Calculated properties

vanadium thallium fluoride (VTl<sub>2</sub>F<sub>4</sub>) (I4/mmm, no. 139), +0.8% biaxial strain parallel to (001) / DFT (LDA) / magnetic moment: 0.42 μ_B/atom